Calculated properties

Within r2SCAN, one added water molecule, intact or split into two hydroxyls, in amorphous Ga-Zn oxide (Ga:Zn = 5:1) (remark: a learned potential made the glass; not checked against measurements, and a related check on crystals missed) is found to have a standard deviation over sites beside voids of the energy of two hydroxyls relative to the undissociated molecule of 0.23 eV.